Calculated properties

Formula  Space group  Case  Functional  Remark  Result
2H-AlN  -  Y-on-Al substitution complexed with the N self-interstitial, q = +2, S = 1/2, approximately C1 symmetry  PBEsol on HSE06 geometries  -  summed spin population Σρ(Al) 0.09 electrons; summed spin population Σρ(N) 0.90 electrons; summed spin population Σρ(Y) 0.01 electrons
N dangling bond bonded to two Si and one Ga, close to the interface of Si3N4 on polar Al0.25Ga0.75N faces  -  1.4 Å into the amorphous Si3N4 from interface 1, the metal face, (0001), of Al0.25Ga0.75N against Si3N4, total charge 0, reaction: N-H → bare N + H on a nearby anion  HSE06  one path at one site in one model; a route with other bond changes is lower; not checked against measurements  forward activation energy 1.33 eV; back-reaction barrier, Eb,rev 0.35 eV
O_i point defect near the interface of a-HfO2 on a-In2O3  -  on the amorphous HfO2 side of interface 1 at 2.5 Å, 2 Hf + 1 O neighbours in the +2 state and 3 Hf in the -2 state, Fermi level at the valence-band maximum of amorphous In2O3, isolated O2 molecules as reservoir  HISS  one site in one model; its depth differs with its charge; not checked against measurements  formation energy, charge state +2 -2.35 eV
gallium zinc oxide (amorphous, 1 Ga per 5 Zn)  -  O atom (bonded to 4 Zn; 3.47 Å from the defect) at an O vacancy with one H 2.3 Å away (charge -1; as H on metal; the missing O was bonded to 2 Ga and 1 Zn; the metals nearest to the vacant site are Ga at 1.6 Å, Ga at 1.8 Å, Zn at 2.5 Å, Zn at 2.9 Å and Zn at 3.3 Å)  r2SCAN  such values missed their lab check; a learned potential made the glass; metals trap two of the electrons, and in HSE06 such forms are almost never as stable as charge +1  electric quadrupole coupling constant C_Q of the O-17 nucleus -1.58 MHz; quadrupolar asymmetry 0.68
amorphous In-Ga oxide (In:Ga = 1:1)  -  O atom (bonded to 2 In and 2 Ga at 1.85 to 2.49 Å), defect-free, quenched sample 7  r2SCAN with semicore states  such values missed their lab check; a learned potential made the glass  electric quadrupole coupling constant C_Q of the O-17 nucleus 3.49 MHz
clean wurtzite ZnO(10-10) surface  -  recoil ejection of O from the surface, 7.89 eV recoil of the topmost O atom (3 O-Zn bonds to the surface) at 25° to the outward normal, random open azimuth, 1.34 nm² supercell, 0 K, one trajectory  r2SCAN molecular dynamics  -  maximum attractive force on the departing O atom 4.17 eV/Å; oxygen height increase Δh at peak force 1.21 Å; outgoing angle θ_out measured from the normal as the O gets clear of the surface 59 °; lateral kinetic energy of the O atom as it clears the surface 1.07 eV; slab kinetic energy as the O atom clears the surface 0.42 eV; maximum slab-atom displacement d_max as the O clears the surface 0.46 Å
TaN (tantalum nitride)  P-6m2, no. 187  freestanding 0.72-nm-thick (0001)-oriented thin film, 5 atomic layers, Ta-terminated on both sides, ordered H adlayer of 6.7 atoms/nm² on the top surface, T = 300 K, transport along [11-20]  r2SCAN  not checked against measurements; magnetic here, unlike the bulk, perhaps spuriously; functionals differ widely on its moments; not relaxed again in its lowest spin state; another spin state competes  conductance per unit width in the ballistic limit 4.06 G₀/nm; specific ballistic conductance Gb/A 0.436 ×10¹⁵ S/m²; area-normalized ballistic conductance relative to bulk 12.2; conductivity ratio σ/σ_bulk assuming equal, constant relaxation times 10.6; ratio of majority-spin to total ballistic conductance 28 %; fraction of the adsorbate-free film's ballistic conductance along the same lattice direction 0.665
O diffusion toward the bulk at the Rh(111) surface  -  O coverage 14.2 nm⁻² (8 per cell), least strongly bound atom, lowest-energy subsurface site at depth ≤ 2.15 Å → lowest-energy site at depth 2.15–4.3 Å, others stay on the surface  BEEF-vdW on rescaled rev-vdW-DF2 geometries  not checked against measurements  Ea (overall, without ZPE) 1.56 eV
SiHCl3/N(CH3)2-covered tetragonal MoSi2(112) (Si-terminated, 4.0 N(CH3)2/nm²)  -  surface cell area 1.24 nm²  optB88-vdW//rev-vdW-DF2  the same calculation in rev-vdW-DF2 missed its lab check on clean surfaces  adsorbate binding energy (negative = attractive) -0.44 eV; E_ads − E_ads(clean surface), positive if weaker 0.06 eV
polar orthorhombic (Pca21) Hf0.5Zr0.5O2 with La on 3.12% of the cation sites, Gd on 3.12% of the cation sites and compensating vacancies on 1.56% of the O sites  -  stress-free, one quasi-random Hf15Zr15LaGdO63 cell, uniform polarization reversal with the polar and spacer layers swapping roles  HSE06 on r2SCAN+rVV10 geometries  not checked against measurements  switching barrier Eb 48.2 meV per formula unit
Sn–O bond cleavage in Sn(OH)-OSnOH (a cluster model of SnO) by HF in aqueous solution  -  3 extra explicit H2O, [etchant] = 1 M, incoming ligand coordinates to the metal first  ωB97M-V/C-PCM//B3LYP-D4  this method missed its lab check; no saddle was found, so a constrained structure stands in for it; includes the metal's uptake of water; the metal may hold too few waters; forms with a further bridge, which can be much lower, were left out  G_rel(TS2) at 25 °C (Sn–O bond rupture, isolated reactants = 0) -96.4 kJ/mol
dissociation of adsorbed Si2H6 into adsorbed SiH3SiH2 and H on the I-covered, Si-terminated TaSi2(10-12) surface (6.5 I nm⁻²)  -  surface cell area 1.53 nm²  harmonic transition-state theory on RPBE//rev-vdW-DF2  the surface itself rearranges; an adsorbed state may be short-lived; the layer rearranges into a higher form than its reference, and a lower one may exist; the search may have missed a lower arrangement of the layer  log10(k_rev/s⁻¹) at 300 °C, per site at unit coverages 10.3
AlH3(NMe3) adsorbed on bare CoSi2(111), ending in a Si-Co-Si trilayer  -  molecular adsorbate, areal density 0.91 nm⁻²  r2SCAN+rVV10  at best metastable, as a reacted form is lower in r2SCAN+rVV10  adsorbate deformation energy 1.50 eV
gaseous AlCl(OiPr)  -  name: chloro(isopropoxo)aluminium  binary-encounter-Bethe (BEB) theory on G0W0 levels//ωB97X-D3(BJ)  not checked against measurements  total electron impact ionisation cross-section at 70 eV 16.8 Å²; total electron impact ionisation cross-section at 100 eV 16.2 Å²; total electron impact ionisation cross-section at 200 eV 12.7 Å²; total electron impact ionisation cross-section at 500 eV 7.38 Å²; total electron impact ionisation cross-section at 1000 eV 4.45 Å²
intermediate of the gas-phase reaction Hf(CH3O)3Cp + SiH(OSiH3)3 → HfH(CH3O)2Cp + Si(OCH3)(OSiH3)3  -  singlet, with both the old and the new bonds; second reactant: a molecular model of a hydride; surface modeled: silica  r2SCAN-D4//ωB97X-D3(BJ)  not checked against measurements  H(298 K) − ΣH(free reactants, 298 K) -15.9 kJ/mol
O-covered Mo(110) (2×1, 0.5 ML, threefold hollows)  -  band of the scissor of NH2 bonded to two Mo (one mode per cell) at the reacting site after the step NH3 → NH2* + H* (NH3 dissociates at a bond to H), cell area 1.1 nm²  r2SCAN+rVV10  such values missed their lab check in r2SCAN+rVV10; the product may have lower forms  harmonic wavenumber 1551 cm^-1; harmonic frequency of the deuterated isotopologue (D replacing H) 1139 cm^-1
pristine GaAs(001) c(4×4)β  -  reaction GeH4(g) → GeH3* + H* (dissociative adsorption) at the two atoms of one dimer (bare As and bare As), mid-block dimer, 1.28 nm² periodic cell  rev-vdW-DF2//r2SCAN+rVV10  r2SCAN+rVV10 missed its lab check on barriers  Ea (relative to the adsorbed state) 1.59 eV; transition-state energy relative to the separated reactants 1.37 eV; energetic span of the reaction path (largest rise from any state to a later one) 1.59 eV
monocation [Y(C2H3O2)(OH)(H2O)5]⁺ in water solution  -  distorted dodecahedral, singlet, ligand bound by 2 carboxyl O; ligand, in any protonation state: acetate  B3LYP-D4/C-PCM with no outer waters  -  highest harmonic frequency 3842 cm^-1
amorphous In-Ga-Zn-O (In:Ga:Zn = 1:1:4)  -  O atom (bonded to 1 Ga and 2 Zn; 3.08 Å from the defect) at an O vacancy (charge 0; the missing O was bonded to 4 Zn; nearest metals Zn at 1.6 Å, Zn at 1.7 Å, Zn at 1.8 Å, Zn at 1.8 Å and Ga at 3.5 Å)  r2SCAN  such values missed their lab check; a learned potential made the glass  electric quadrupole coupling constant C_Q of the O-17 nucleus 5.55 MHz; quadrupolar asymmetry 0.42
wurtzite BeO  P63mc, no. 186  Ga-on-Be substitution, defects of charge -1 at 1×10²⁰ cm⁻³, no scattering by free electrons or holes, mean over crystal directions  r2SCAN + T-matrix and Boltzmann transport  this method missed its lab check on dopants that give free carriers; the defect's scattering is probably a little low  lattice thermal conductivity κL at 300 K for a boundary mean free path of 20 nm 36.8 W/(m K); lattice thermal conductivity κL at 300 K for a boundary mean free path of 100 nm 66.3 W/(m K); lattice thermal conductivity κL at 300 K for a boundary mean free path of 1000 nm 89.9 W/(m K)
substitutional Zr on the Ru site at the Σ3 (111)[1-10] symmetric tilt grain boundary of CsCl-type RuAl  -  one segregated atom for every 0.62 nm² of boundary  PBEsol  not checked against measurements; the fracture surfaces are metastable  Rice-Wang ΔW_sep per solute, most favorable free-surface site on either side of the fracture (< 0 embrittling) -1.83 eV
a bilayer of boron phosphide on MoSSe (Se-Mo-S from the bottom) with its upper layer shifted 7/12 of the cell's long diagonal from AbA Ac stacking  -  sites lettered from the bottom, anions in capitals, strained to a common lattice, AbA Ba is at 1/3  r2SCAN+rVV10  not checked against measurements  relative stacking energy (reference: AbA Ba) -17.09 meV per unit cell; distance from the top atomic plane of the lower layer to the bottom atomic plane of the upper layer 3.404 Å; potential step (top vacuum minus bottom vacuum) -520.5 mV
uncovered (110) surface of SnO2 with the rutile structure  -  ordered monolayer of the thiol C6HF5S (R-SH → RS* + H*, R = pentafluorophenyl, H* on a surface anion), molecular coverage 1.86 nm⁻², 2 per periodic cell  r2SCAN+rVV10 on rev-vdW-DF2 geometries  not checked against measurements; sensitive to the slab's thickness  average reaction energy per adsorbate (uncoated surface and gas as reference, negative = favourable) -2.72 eV
atomic H on Si-terminated PtSi(011) (b < a < c setting) with 15.8 Si per nm² preadsorbed  -  surface cell area 1.58 nm²  rev-vdW-DF2  this method missed its lab check on clean surfaces; the surface itself rearranges; the layer rearranges into a lower form than its reference; an adsorbed state may be short-lived; the search may have missed a lower arrangement of the layer  energy of formation from H2(g) -0.64 eV; E_ads − E_ads(clean surface), positive if weaker 0.01 eV
interstitial H near the interface of amorphous Al2O3 on monolayer WSe2  -  0.4 Å into the monolayer WSe2 from interface 2, bonded to 1 O at charge +1, bonded to 1 Al at charge -1  HSE06+D3(BJ)  one site in one model  net magnetic moment (spin only) in charge state -1 0.00 μ_B; closest-neighbor bond length of the H atom, to Al, charge state -1 1.579 Å; intrinsic atomic orbital (IAO) partial charge of H in charge state -1 -0.29 e
initially clean TiN(100) after adsorption of 2.8 S atoms per nm²  -  0.71 nm² surface cell  r2SCAN+rVV10  a rebuilt layer, which a real surface needn't reach  N_broken (back bonds, per cell) 2
the gas-phase protolysis VCl4 + CH3CH(CH3)OH → V(CH3CH(CH3)O)Cl3 + HCl  -  -  ωB97M-V//ωB97X-D3(BJ)  this method missed its lab check on activation energies  H(TS) − H(separated reactants) at 298 K on the doublet (S = 1/2) surface 5.7 kJ/mol
La2Si2O7 in the amorphous state  -  reaction Si-O + H2 → Si-H + H-O of one molecule with one Si-O bond, single site picked for low TS energy, d(Si–O) = 1.63 Å, attacked Si coordination 4 O, leaving O coordination 1 Si + 2 La, angles to the bond at that O = 99°, 124°  r2SCAN+rVV10  this method missed its lab check on reaction energies; a learned potential made the glass; other bonds change too; the search is unsure in glasses with a metal; includes a lasting rearrangement of the glass  overall reaction energy from the free gas molecule and guest-free glass to the product (negative if downhill) 0.51 eV
H/Ge(001)-(2×1)  -  reaction SiHCl3(g) + H* → SiHCl2* + HCl(g) (exchange with a surface group; the molecule's Si atom gives one of its own H atoms to the leaving group, and takes the surface's) at a surface Sn atom next to Ge, 2.56 nm² surface cell  transition-state theory on rev-vdW-DF2//r2SCAN+rVV10  not checked against measurements  base-10 logarithm of the per-site rate (s⁻¹, per free site) of barrier crossing from the gas at 1 Torr and 300 °C -9.0; base-10 logarithm of the per-site rate (s⁻¹, per free site) of barrier crossing from the gas at 1 Torr and 400 °C -7.3; base-10 logarithm of the per-site rate (s⁻¹, per free site) of barrier crossing from the gas at 1 Torr and 500 °C -6.0; log k (base 10, s⁻¹) relative to an intermediate as the starting state, T = 300 °C -0.8; log k (base 10, s⁻¹) relative to an intermediate as the starting state, T = 400 °C 1.2; log k (base 10, s⁻¹) relative to an intermediate as the starting state, T = 500 °C 2.7
alpha-CaF2  -  La-on-Ca substitution complexed with an O-on-F substitution, charge 0, C3v symmetry, local vibrational mode: the only one, mainly a stretch of La-O  r2SCAN  -  harmonic wavenumber 550 cm^-1; harmonic wavenumber after ¹⁶O → ¹⁸O isotopic substitution of the defect's oxygen 526 cm^-1
(2×2)-O_hcp/Ru(0001) at θ_O = 0.25  -  Cl atom (bonded to S; one of 2 alike) of intact adsorbed SOCl2, adsorbed at an areal density of 0.99/nm²  PBEsol ΔSCF on r2SCAN+rVV10 geometries  not checked against measurements; at best metastable, as a reacted form is lower  Cl 2p3/2 binding energy shift relative to Cl bonded to S in gas-phase SOCl2 (work function of the adsorbate-free surface added) -2.83 eV
indium gallium oxide (amorphous, 1 In per 2 Ga)  -  O atom (neighbours Ga at 1.84 Å (which has 4 O), In at 2.03 Å (4 O), In at 2.23 Å (4 O); 3.54 Å from the defect) at an O vacancy (charge 0; the missing O was bonded to 1 In and 2 Ga; nearest metals In at 1.6 Å, Ga at 1.7 Å, Ga at 2.4 Å, Ga at 3.2 Å and Ga at 3.7 Å)  LAK ΔSCF on r2SCAN geometries  not checked against measurements; a learned potential made the glass  O 1s core-level binding energy shift relative to the O average in the defect-free film -0.06 eV